## Cs2SiF6 (110) [#225], 9.4 Å thick layer
DFT (PBEsol) results
computed band gap: 6.51 eV